Relaxed structures from a DFT study of Cr on Si's site at the Si core of the Lomer edge dislocation in SiC (F-43m)

They can include metastable forms and reference structures, such as a clean host or a free molecule. Learned potentials proposed many of the starting structures, and made any amorphous part.

The defect in the dipole's cell (C280CrSi279, charge +2, net moment 2 μB), relaxed in r2SCAN:
560
Lattice="15.3561 -15.482 -1.5404 15.3562 15.482 1.5401 0 0 12.3218" pbc="T T T"
Si 15.315 -13.822 0.001
C 13.914 -12.655 0.001
C 16.966 -12.728 0.001
Si 15.751 -9.399 0
Si 18.832 -9.445 0
Si 12.74 -9.322 0.001
Si 9.73 -9.208 0.001
C 20.435 -8.357 -0.001
C 14.278 -8.266 -0.001
C 17.315 -8.307 -0.001
C 8.189 -8.194 0
C 11.272 -8.208 0
Si 6.646 -5.161 0.001
Si 9.726 -5.161 0
Si 12.735 -5.072 -0.001
Si 15.732 -4.99 -0.001
Si 18.822 -4.951 -0.001
Si 21.967 -4.882 0
Si 25.121 -4.881 0.001
C 8.187 -4.176 0
C 5.173 -4.06 0.002
C 11.198 -4.054 -0.002
C 14.164 -3.902 -0.001
C 17.215 -3.859 -0.001
C 20.339 -3.79 -0.001
C 26.747 -3.791 0.001
C 23.543 -3.693 0
Si 7.02 -1.04 -0.01
Si 9.334 -1.03 -0.004
Si 4.158 -0.69 0.005
Si 12.189 -0.669 -0.001
Si 1.119 -0.587 0.003
Si 15.244 -0.58 -0.001
Si 18.353 -0.517 -0.001
Si 28.731 -0.518 0.002
Si 21.548 -0.368 -0.001
Si 25.539 -0.368 0.001
C 15.066 -14.907 1.542
Si 14.076 -11.567 1.541
Si 17.125 -11.633 1.541
C 18.76 -10.561 1.541
C 15.664 -10.492 1.54
C 12.677 -10.377 1.54
Si 8.187 -7.182 1.541
Si 11.274 -7.187 1.541
Si 14.289 -7.198 1.54
Si 17.327 -7.194 1.539
Si 20.438 -7.206 1.539
Si 23.545 -7.208 1.54
C 6.641 -6.175 1.541
C 9.736 -6.175 1.54
C 12.779 -6.117 1.539
C 15.788 -6.082 1.539
C 18.868 -6.076 1.539
C 21.989 -6.036 1.54
Si 8.187 -3.171 1.538
Si 5.245 -3.018 1.541
Si 11.122 -3.012 1.538
Si 14.037 -2.819 1.539
Si 17.095 -2.76 1.539
Si 20.256 -2.669 1.539
Si 26.831 -2.669 1.542
Si 23.544 -2.54 1.54
C 6.767 -2.047 1.54
C 9.602 -2.04 1.536
C 3.918 -1.766 1.546
C 12.443 -1.751 1.539
C 15.463 -1.666 1.539
C 18.558 -1.61 1.539
C 28.526 -1.612 1.542
C 21.771 -1.48 1.54
C 25.315 -1.48 1.541
Si 6.225 1.44 1.54
Si 10.135 1.443 1.539
Si 3.046 1.595 1.541
Si 13.322 1.602 1.54
Si 16.414 1.662 1.539
Si 19.438 1.755 1.539
Si 27.65 1.755 1.542
Si 22.256 2.079 1.539
Si 24.834 2.08 1.542
C 8.197 2.412 1.538
C 4.774 2.655 1.547
C 11.597 2.657 1.54
C 14.765 2.756 1.54
C 17.819 2.827 1.54
C 20.705 3.044 1.54
C 26.384 3.045 1.541
C 23.545 3.32 1.54
Si 6.628 5.942 1.539
Si 9.76 5.954 1.544
Si 12.905 6.043 1.542
Si 15.983 6.085 1.541
Si 18.993 6.161 1.54
Si 22.002 6.274 1.54
C 8.19 7.111 1.541
C 11.304 7.134 1.543
C 14.42 7.178 1.542
C 17.456 7.215 1.542
C 20.461 7.275 1.541
Si 18.992 10.407 1.542
Si 12.91 10.533 1.542
Si 15.996 10.49 1.542
C 14.514 11.621 1.542
C 17.562 11.573 1.543
Si 15.316 -13.822 3.082
C 13.915 -12.655 3.081
C 16.968 -12.727 3.081
Si 15.75 -9.398 3.081
Si 18.829 -9.442 3.08
Si 12.74 -9.322 3.081
Si 9.73 -9.208 3.081
C 20.433 -8.354 3.08
C 14.277 -8.266 3.08
C 17.314 -8.305 3.08
C 8.189 -8.194 3.081
C 11.272 -8.207 3.081
Si 6.648 -5.16 3.081
Si 9.726 -5.159 3.08
Si 12.735 -5.071 3.079
Si 15.732 -4.99 3.079
Si 18.822 -4.951 3.08
Si 21.967 -4.882 3.08
Si 25.121 -4.881 3.081
C 8.188 -4.173 3.08
C 5.176 -4.058 3.082
C 11.198 -4.054 3.078
C 14.164 -3.902 3.079
C 17.215 -3.859 3.079
C 20.339 -3.79 3.08
C 26.747 -3.791 3.082
C 23.543 -3.693 3.081
Si 7.033 -1.039 3.08
Si 9.337 -1.036 3.08
Si 4.175 -0.68 3.081
Si 12.191 -0.672 3.08
Si 1.126 -0.585 3.082
Si 15.244 -0.58 3.079
Si 18.352 -0.517 3.079
Si 28.734 -0.518 3.082
Si 21.548 -0.368 3.08
Si 25.54 -0.368 3.082
C 5.898 0.379 3.084
C 10.473 0.383 3.08
C 2.798 0.515 3.082
C 13.574 0.519 3.08
C 16.664 0.578 3.08
C 19.761 0.672 3.08
C 27.326 0.672 3.082
C 22.729 1.066 3.08
C 24.36 1.066 3.081
Si 8.19 3.581 3.08
Si 4.907 3.763 3.083
Si 11.467 3.765 3.08
Si 14.605 3.851 3.08
Si 17.656 3.916 3.08
Si 20.61 4.096 3.08
Si 26.48 4.096 3.082
Si 23.545 4.284 3.081
C 6.598 4.781 3.08
C 9.781 4.785 3.081
C 12.972 4.921 3.081
C 16.068 4.99 3.081
C 19.057 5.105 3.081
C 22.015 5.269 3.08
C 25.075 5.268 3.081
Si 11.297 8.281 3.083
Si 14.405 8.289 3.082
Si 17.442 8.284 3.082
Si 20.457 8.295 3.081
C 9.743 9.447 3.081
C 12.865 9.408 3.083
C 15.943 9.398 3.083
C 18.951 9.362 3.083
Si 14.633 12.721 3.083
Si 17.684 12.654 3.084
C 16.262 13.81 3.083
C 15.066 -14.907 4.622
Si 14.076 -11.567 4.622
Si 17.125 -11.633 4.621
C 18.76 -10.561 4.62
C 15.664 -10.492 4.621
C 12.677 -10.377 4.621
Si 8.188 -7.182 4.621
Si 11.274 -7.187 4.621
Si 14.289 -7.197 4.62
Si 17.327 -7.194 4.621
Si 20.438 -7.206 4.621
Si 23.545 -7.208 4.621
C 6.641 -6.175 4.621
C 9.736 -6.174 4.621
C 12.779 -6.116 4.62
C 15.788 -6.082 4.62
C 18.868 -6.076 4.62
C 21.989 -6.036 4.621
Si 8.186 -3.171 4.621
Si 5.248 -3.017 4.622
Si 11.124 -3.014 4.62
Si 14.038 -2.82 4.62
Si 17.095 -2.759 4.619
Si 20.256 -2.669 4.62
Si 26.832 -2.669 4.622
Si 23.545 -2.54 4.621
C 6.768 -2.047 4.621
C 9.604 -2.044 4.62
C 3.927 -1.758 4.622
C 12.444 -1.752 4.62
C 15.463 -1.666 4.62
C 18.558 -1.61 4.619
C 28.528 -1.612 4.622
C 21.771 -1.48 4.62
C 25.316 -1.48 4.622
Si 6.239 1.441 4.621
Si 10.133 1.442 4.62
Si 3.051 1.598 4.622
Si 13.32 1.602 4.62
Si 16.413 1.662 4.619
Si 19.438 1.755 4.619
Si 27.651 1.755 4.622
Si 22.256 2.079 4.62
Si 24.834 2.08 4.622
C 8.19 2.411 4.621
C 4.78 2.655 4.621
C 11.595 2.656 4.62
C 14.764 2.756 4.621
C 17.818 2.827 4.62
C 20.705 3.044 4.62
C 26.385 3.045 4.621
C 23.545 3.32 4.621
Si 6.624 5.945 4.621
Si 9.754 5.948 4.621
Si 12.902 6.041 4.621
Si 15.982 6.084 4.621
Si 18.992 6.161 4.62
Si 22.002 6.274 4.62
C 8.188 7.111 4.621
C 11.3 7.13 4.621
C 14.418 7.176 4.622
C 17.455 7.215 4.622
C 20.461 7.274 4.621
Si 18.994 10.408 4.622
Si 12.91 10.533 4.622
Si 15.997 10.49 4.623
C 14.515 11.622 4.623
C 17.563 11.573 4.624
Si 15.315 -13.822 6.163
C 13.914 -12.655 6.162
C 16.966 -12.728 6.162
Si 15.751 -9.399 6.161
Si 18.832 -9.445 6.161
Si 12.74 -9.322 6.162
Si 9.73 -9.208 6.161
C 20.435 -8.357 6.162
C 14.278 -8.266 6.16
C 17.315 -8.307 6.161
C 8.189 -8.194 6.161
C 11.272 -8.208 6.161
Si 6.648 -5.16 6.161
Si 9.726 -5.159 6.161
Si 12.735 -5.071 6.161
Si 15.732 -4.99 6.16
Si 18.822 -4.951 6.16
Si 21.967 -4.882 6.161
Si 25.121 -4.881 6.161
C 8.188 -4.173 6.162
C 5.176 -4.058 6.162
C 11.198 -4.054 6.161
C 14.164 -3.902 6.16
C 17.215 -3.859 6.16
C 20.339 -3.79 6.16
C 26.748 -3.791 6.162
C 23.544 -3.693 6.161
Si 7.033 -1.039 6.162
Si 9.337 -1.036 6.161
Si 4.175 -0.68 6.162
Si 12.191 -0.672 6.16
Si 1.126 -0.585 6.163
Si 15.244 -0.58 6.16
Si 18.352 -0.517 6.159
Si 28.734 -0.518 6.163
Si 21.548 -0.368 6.16
Si 25.54 -0.368 6.162
C 5.898 0.379 6.159
C 10.473 0.383 6.161
C 2.798 0.515 6.162
C 13.574 0.519 6.16
C 16.664 0.578 6.16
C 19.761 0.672 6.16
C 27.326 0.672 6.162
C 22.729 1.066 6.16
C 24.361 1.066 6.162
Si 8.19 3.581 6.162
Si 4.907 3.763 6.159
Si 11.466 3.765 6.161
Si 14.605 3.851 6.161
Si 17.656 3.916 6.16
Si 20.61 4.096 6.16
Si 26.48 4.096 6.162
Si 23.545 4.284 6.161
C 6.598 4.781 6.162
C 9.781 4.785 6.161
C 12.972 4.921 6.161
C 16.068 4.99 6.161
C 19.057 5.105 6.161
C 22.015 5.268 6.161
C 25.075 5.268 6.161
Si 11.297 8.28 6.16
Si 14.405 8.289 6.161
Si 17.442 8.284 6.162
Si 20.457 8.296 6.161
C 9.743 9.446 6.161
C 12.865 9.408 6.161
C 15.943 9.397 6.162
C 18.952 9.363 6.162
Si 14.634 12.722 6.162
Si 17.688 12.658 6.162
C 16.266 13.812 6.162
C 15.061 -14.908 7.702
Si 14.076 -11.567 7.702
Si 17.126 -11.636 7.703
C 18.764 -10.566 7.702
C 15.666 -10.493 7.702
C 12.677 -10.377 7.701
Si 8.188 -7.182 7.701
Si 11.274 -7.187 7.701
Si 14.29 -7.198 7.701
Si 17.328 -7.195 7.701
Si 20.438 -7.207 7.701
Si 23.546 -7.209 7.701
C 6.641 -6.175 7.701
C 9.736 -6.175 7.701
C 12.78 -6.117 7.701
C 15.789 -6.082 7.7
C 18.868 -6.076 7.701
C 21.989 -6.037 7.701
Si 8.186 -3.171 7.703
Si 5.245 -3.018 7.702
Si 11.122 -3.012 7.702
Si 14.037 -2.819 7.7
Si 17.095 -2.759 7.7
Si 20.256 -2.669 7.7
Si 26.831 -2.669 7.702
Si 23.545 -2.54 7.701
C 6.767 -2.047 7.702
C 9.602 -2.04 7.704
C 3.918 -1.766 7.698
C 12.443 -1.751 7.701
C 15.463 -1.666 7.7
C 18.558 -1.61 7.7
C 28.526 -1.612 7.702
C 21.771 -1.48 7.7
C 25.315 -1.48 7.702
Si 6.225 1.44 7.702
Si 10.135 1.443 7.702
Si 3.046 1.595 7.703
Si 13.322 1.602 7.7
Si 16.414 1.662 7.7
Si 19.438 1.755 7.7
Si 27.65 1.755 7.703
Si 22.256 2.079 7.7
Si 24.834 2.08 7.702
C 8.197 2.412 7.704
C 4.774 2.655 7.696
C 11.597 2.657 7.701
C 14.765 2.756 7.701
C 17.819 2.827 7.701
C 20.705 3.044 7.701
C 26.384 3.045 7.702
C 23.545 3.32 7.701
Si 6.628 5.942 7.703
Si 9.76 5.954 7.698
Si 12.905 6.043 7.7
Si 15.983 6.085 7.701
Si 18.993 6.161 7.7
Si 22.002 6.274 7.701
C 8.19 7.11 7.701
C 11.304 7.133 7.699
C 14.42 7.177 7.701
C 17.456 7.215 7.702
C 20.462 7.274 7.701
Si 18.994 10.408 7.702
Si 12.91 10.533 7.702
Si 15.997 10.49 7.701
C 14.515 11.621 7.702
C 17.563 11.573 7.701
Si 15.312 -13.824 9.243
C 13.912 -12.655 9.242
C 16.963 -12.732 9.242
Si 15.751 -9.399 9.241
Si 18.833 -9.446 9.241
Si 12.741 -9.322 9.242
Si 9.73 -9.208 9.242
C 20.436 -8.357 9.241
C 14.278 -8.266 9.241
C 17.316 -8.308 9.241
C 8.189 -8.194 9.241
C 11.272 -8.208 9.241
Si 6.647 -5.161 9.241
Si 9.726 -5.16 9.241
Si 12.735 -5.072 9.241
Si 15.732 -4.99 9.24
Si 18.822 -4.951 9.24
Si 21.968 -4.882 9.241
Si 25.121 -4.881 9.242
C 8.187 -4.176 9.241
C 5.173 -4.06 9.242
C 11.198 -4.054 9.241
C 14.164 -3.902 9.24
C 17.215 -3.859 9.24
C 20.339 -3.79 9.24
C 26.747 -3.791 9.242
C 23.544 -3.693 9.241
Si 9.334 -1.03 9.245
Si 4.158 -0.69 9.239
Si 12.189 -0.669 9.241
Si 1.119 -0.587 9.242
Si 15.244 -0.58 9.24
Si 18.353 -0.517 9.24
Si 28.731 -0.519 9.243
Si 21.548 -0.368 9.24
Si 25.539 -0.368 9.242
C 5.842 0.349 9.216
C 10.474 0.388 9.244
C 2.784 0.508 9.241
C 13.576 0.52 9.241
C 16.664 0.578 9.241
C 19.761 0.672 9.24
C 27.324 0.672 9.243
C 22.729 1.066 9.241
C 24.36 1.066 9.242
Si 8.224 3.587 9.243
Si 4.916 3.751 9.237
Si 11.477 3.768 9.241
Si 14.609 3.851 9.241
Si 17.657 3.916 9.24
Si 20.61 4.096 9.24
Si 26.48 4.096 9.242
Si 23.545 4.284 9.241
C 6.608 4.774 9.245
C 9.798 4.799 9.235
C 12.98 4.924 9.24
C 16.071 4.991 9.242
C 19.058 5.105 9.241
C 22.015 5.269 9.241
C 25.075 5.268 9.242
Si 11.298 8.28 9.241
Si 14.406 8.289 9.242
Si 17.442 8.284 9.241
Si 20.457 8.295 9.241
C 9.744 9.446 9.242
C 12.865 9.408 9.242
C 15.943 9.398 9.242
C 18.952 9.362 9.242
Si 14.633 12.721 9.242
Si 17.684 12.654 9.24
C 16.262 13.81 9.242
Si 7.02 -1.04 9.252
C 15.061 -14.908 10.783
Si 14.076 -11.567 10.783
Si 17.126 -11.636 10.781
C 18.764 -10.566 10.781
C 15.666 -10.493 10.781
C 12.677 -10.377 10.782
Si 8.187 -7.182 10.782
Si 11.274 -7.187 10.782
Si 14.29 -7.198 10.781
Si 17.328 -7.195 10.781
Si 20.438 -7.207 10.781
Si 23.546 -7.209 10.782
C 6.64 -6.175 10.782
C 9.736 -6.175 10.781
C 12.78 -6.117 10.781
C 15.789 -6.082 10.78
C 18.868 -6.076 10.781
C 21.989 -6.037 10.781
Si 8.185 -3.175 10.782
Si 5.24 -3.023 10.783
Si 11.121 -3.013 10.781
Si 14.037 -2.819 10.78
Si 17.095 -2.759 10.78
Si 20.256 -2.669 10.781
Si 26.831 -2.669 10.783
Si 23.544 -2.54 10.782
C 6.762 -2.058 10.782
C 9.599 -2.041 10.781
C 3.917 -1.765 10.783
C 12.442 -1.751 10.781
C 15.463 -1.665 10.78
C 18.558 -1.61 10.78
C 28.525 -1.612 10.783
C 21.771 -1.48 10.781
C 25.315 -1.48 10.783
Cr 6.332 1.459 10.782
Si 10.15 1.47 10.781
Si 3.041 1.582 10.783
Si 13.328 1.606 10.781
Si 16.417 1.662 10.78
Si 19.439 1.755 10.78
Si 27.649 1.755 10.783
Si 22.257 2.079 10.78
Si 24.834 2.08 10.783
C 8.332 2.447 10.782
C 4.749 2.641 10.782
C 11.623 2.661 10.781
C 14.772 2.757 10.781
C 17.821 2.828 10.781
C 20.706 3.045 10.781
C 26.384 3.045 10.782
C 23.545 3.32 10.782
Si 6.628 5.941 10.782
Si 9.762 5.953 10.782
Si 12.907 6.043 10.782
Si 15.984 6.085 10.782
Si 18.993 6.161 10.781
Si 22.002 6.274 10.781
C 8.191 7.11 10.782
C 11.305 7.133 10.782
C 14.421 7.178 10.782
C 17.456 7.215 10.782
C 20.462 7.275 10.782
Si 18.992 10.407 10.782
Si 12.91 10.532 10.783
Si 15.996 10.49 10.782
C 14.514 11.621 10.783
C 17.562 11.573 10.782
C 5.842 0.35 12.348
C 10.474 0.388 12.318
C 2.784 0.509 12.325
C 13.576 0.52 12.321
C 16.665 0.578 12.321
C 19.761 0.672 12.321
C 27.324 0.672 12.323
C 22.729 1.066 12.321
C 24.36 1.066 12.323
Si 8.224 3.587 12.32
Si 4.916 3.751 12.327
Si 11.478 3.768 12.322
Si 14.61 3.852 12.322
Si 17.657 3.916 12.321
Si 20.61 4.096 12.321
Si 26.48 4.096 12.323
Si 23.545 4.284 12.322
C 6.608 4.774 12.319
C 9.798 4.8 12.329
C 12.98 4.925 12.323
C 16.071 4.991 12.323
C 19.058 5.105 12.322
C 22.015 5.269 12.322
C 25.075 5.268 12.322
Si 11.298 8.28 12.323
Si 14.405 8.289 12.323
Si 17.442 8.284 12.323
Si 20.456 8.296 12.322
C 9.744 9.446 12.322
C 12.865 9.408 12.323
C 15.943 9.398 12.323
C 18.951 9.363 12.323
Si 14.632 12.72 12.323
Si 17.683 12.654 12.323
C 16.261 13.81 12.323
